Calculated properties

Q: What does AM05 give for a neutral C interstitial defect in Ga$_4$Au$_3$La$_2$Mg (P-4m2, No. 115) (simulation box of 30 atoms)?
A: The DOS near E$_F$ (about ±0.4 eV) is 0.443 states/eV per atom.

Task: estimate the r2SCAN meta-GGA result for Hf substituting for Ti (site 2 of 2) in Ba2LaTi3O9 (P2/m) (1 in 6).
Answer: DOS near E$_F$ (about ±0.4 eV) 0.242 states/eV per atom

Task: estimate the r2SCAN+SOC result for SnAuSr (P-6m2, No. 187).
Answer: DOS near E$_F$ (about ±0.4 eV) 0.333 states/eV per atom

Task: estimate the HSE06 hybrid DFT result for neutral Pt on the Zn site in AlZn$_2$PdPt$_2$Ti$_3$ (Amm2, No. 38) (simulation box of 27 atoms).
Answer: DOS near E$_F$ (about ±0.4 eV) 0.506 states/eV per atom

Task: estimate the DFT-LDA result for a neutral Au vacancy (site 3 of 3) in Au$_5$Hf$_3$ (P4/mmm, No. 123) (simulation box of 32 atoms).
Answer: DOS near E$_F$ (about ±0.4 eV) 0.569 states/eV per atom

Q: What does HSE06 hybrid DFT give for a neutral C interstitial in Mo6CoPt (P4/mmm) (32-atom cell)?
A: The DOS near E$_F$ (about ±0.4 eV) is 0.725 states/eV per atom.

Q: What does MS-B86bl give for a neutral Ru vacancy (site 1 of 4) in Rh$_2$Ru$_4$NbTa (Pmm2, No. 25) (simulation box of 32 atoms)?
A: The DOS near E$_F$ (about ±0.4 eV) is 0.935 states/eV per atom.

Task: estimate the r2SCAN meta-GGA result for a neutral Bi interstitial in ScZrBi (I4/mmm) (30-atom cell).
Answer: DOS near E$_F$ (about ±0.4 eV) 0.729 states/eV per atom

Task: estimate the DFT (PBEsol) result for a Sb substitutional on Ti in corundum-type titanium(III) oxide (substitution level 1/16).
Answer: DOS near E$_F$ (about ±0.4 eV) 0.553 states/eV per atom

Task: estimate the HSE06 hybrid DFT result for Rh$_4$YSr$_2$Sb$_3$ (P-4m2, No. 115).
Answer: DOS near E$_F$ (about ±0.4 eV) 0.474 states/eV per atom

Task: estimate the r2SCAN meta-GGA result for CuAu$_3$Mg$_4$ (R-3m, No. 166).
Answer: DOS near E$_F$ (about ±0.4 eV) 0.273 states/eV per atom

Q: What does MS-B86bl give for a neutral Sc vacancy in Sc4TiAl3 (P4/mmm) (32-atom cell)?
A: The DOS near E$_F$ (about ±0.4 eV) is 0.635 states/eV per atom, the spin polarisation near the Fermi level is 7.10 %, the total magnetic moment per cell is 12.15 Bohr magnetons and the largest atomic spin magnetic moment is 1.609 Bohr magnetons.

Task: estimate the DFT (PBEsol) result for a Zn substitutional on Al (next to 6 Al, 2 Cu and 4 W) in Al$_4$CuRuW$_2$ (Pmm2, No. 25) (substitution level 1/16) (remark: doubtful: the cells may differ in a second way, such as a distortion that only some of them made, so their differences needn't come from the stated change).
Answer: DOS near E$_F$ (about ±0.4 eV) 0.537 states/eV per atom

Q: What does HSE06 hybrid DFT give for a Pt substitutional on Ni in NiTi$_3$ (Imm2, No. 44) (substitution level 1/9)?
A: The DOS near E$_F$ (about ±0.4 eV) is 0.739 states/eV per atom.

Task: estimate the r2SCAN meta-GGA result for a neutral C vacancy (site 5 of 5) in Nb3WVC5 (R3m) (40-atom cell).
Answer: DOS near E$_F$ (about ±0.4 eV) 0.430 states/eV per atom

Task: estimate the rev-vdW-DF2 result for GaRh$_{18}$La$_3$Si$_{11}$ (C2, No. 5).
Answer: DOS near E$_F$ (about ±0.4 eV) 0.376 states/eV per atom

Q: What does DFT (PBEsol) give for a neutral Ni vacancy (site 4 of 5) in Ni$_{14}$MoGe (P4/mmm, No. 123) (simulation box of 32 atoms)?
A: The DOS near E$_F$ (about ±0.4 eV) is 1.444 states/eV per atom, the spin polarisation near the Fermi level is -23.19 %, the total magnetic moment per cell is 5.772 Bohr magnetons and the largest atomic spin magnetic moment is 0.528 Bohr magnetons.

Task: estimate the DFT (PBEsol) result for a neutral Zr vacancy (8-fold site) in ZnZr$_5$Sb$_3$ (P6$_3$/mcm, No. 193) (simulation box of 36 atoms).
Answer: DOS near E$_F$ (about ±0.4 eV) 0.533 states/eV per atom

Task: estimate the HSE06 hybrid DFT result for BiSn$_4$Te$_5$ (R-3m, No. 166).
Answer: DOS near E$_F$ (about ±0.4 eV) 0.409 states/eV per atom

Q: What does HSE06 hybrid DFT give for a Pb substitutional on Pd in PdTe$_5$ (P2/m, No. 10) (substitution level 1/4)?
A: The DOS near E$_F$ (about ±0.4 eV) is 0.373 states/eV per atom.

Q: What does DFT (PBEsol) give for N substituting for C in Sc3C2 (P-3m1) (1 in 14)?
A: The DOS near E$_F$ (about ±0.4 eV) is 0.476 states/eV per atom.

Task: estimate the r2SCAN meta-GGA result for AuCu$_4$Co$_3$Ru (Imm2, No. 44).
Answer: DOS near E$_F$ (about ±0.4 eV) 0.629 states/eV per atom, spin polarisation near the Fermi level -49.94 % and largest atomic spin magnetic moment 2.043 Bohr magnetons

Q: What does HSE06 hybrid DFT give for a Mn substitutional on Co in In$_5$CoLa (P4/mmm, No. 123) (substitution level 1/4)?
A: The DOS near E$_F$ (about ±0.4 eV) is 0.395 states/eV per atom, the spin polarisation near the Fermi level is -2.01 %, the total magnetic moment per cell is 7.806 Bohr magnetons and the largest atomic spin magnetic moment is 4.066 Bohr magnetons.

Q: What does HISS give for a neutral Fe-on-Ni antisite (site 4 of 4) in Fe4Co5Ni7 (P2/m) (32-atom cell)?
A: The DOS near E$_F$ (about ±0.4 eV) is 0.231 states/eV per atom, the spin polarisation near the Fermi level is -14.82 %, the total magnetic moment per cell is 57.3 Bohr magnetons and the largest atomic spin magnetic moment is 3.398 Bohr magnetons.

Q: What does r2SCAN meta-GGA give for a neutral In vacancy (5-fold site) in In$_3$MgBa (I4mm, No. 107) (simulation box of 25 atoms)?
A: The DOS near E$_F$ (about ±0.4 eV) is 0.415 states/eV per atom.

Q: What does DFT-LDA give for Al$_5$GaNi$_6$ (Cmmm, No. 65)?
A: The DOS near E$_F$ (about ±0.4 eV) is 0.446 states/eV per atom.

Q: What does HSE06+D3(BJ) give for neutral W on the Ta site (site 2 of 2) in WNbTa$_2$S$_8$ (Pmm2, No. 25) (simulation box of 24 atoms)?
A: The DOS near E$_F$ (about ±0.4 eV) is 0.358 states/eV per atom.

Task: estimate the HISS result for La6CN2O3 (C2/m).
Answer: DOS near E$_F$ (about ±0.4 eV) 0.192 states/eV per atom

Q: What does r2SCAN meta-GGA give for a Ru substitutional on Rh (next to 6 Al and 3 U) in AlRhU (P-62m, No. 189) (16.7% Ru doping)?
A: The DOS near E$_F$ (about ±0.4 eV) is 1.076 states/eV per atom, the spin polarisation near the Fermi level is 40.67 %, the total magnetic moment per cell is 12.86 Bohr magnetons and the largest atomic spin magnetic moment is 2.105 Bohr magnetons.

Q: What does optPBE-vdW give for Ir$_2$Cr (P-62m, No. 189)?
A: The DOS near E$_F$ (about ±0.4 eV) is 0.978 states/eV per atom.

Task: estimate the HISS result for AlZn$_7$Ca$_2$ (P-4m2, No. 115).
Answer: DOS near E$_F$ (about ±0.4 eV) 0.363 states/eV per atom

Task: estimate the r2SCAN meta-GGA result for Pb substituting for Ti in K2TiFeO6 (P4mm) (1 in 4) (remark: doubtful).
Answer: DOS near E$_F$ (about ±0.4 eV) 0.140 states/eV per atom, spin polarisation near the Fermi level 20.35 % and total magnetic moment per cell 9.358 Bohr magnetons